Task: estimate the ωB97M-V without VV10//ωB97X-D3(BJ) result for gaseous Ta(CH2SiMe3)Cl4 (name: tetrachloro(trimethylsilylmethyl)tantalum).
Answer: dipole moment 2.41 D

Task: estimate the ωB97X-D3(BJ) result for gaseous MoCpCl(CO)3.
Answer: dipole moment 5.16 D

Task: estimate the ωB97X-D3(BJ) result for gaseous CoH(CH2CHCH2)(CH3)(CO)2 (remark: a species has a lower, rearranged form).
Answer: dipole moment 1.90 D

Task: estimate the ωB97X-D3(BJ) result for gaseous MoHBr4I (remark: a species has a lower, rearranged form).
Answer: dipole moment 2.44 D